Formula; Case; Functional; Remark; Minimum segregation energy over all sites, relative to an interstitial site in bulk Ir (negative if bound) [eV]
H at the Σ3 (111)[1-10] symmetric tilt grain boundary in fcc Ir; one solute atom per 0.77 nm²; RPBE; the same calculation in r2SCAN missed its lab check; 0.00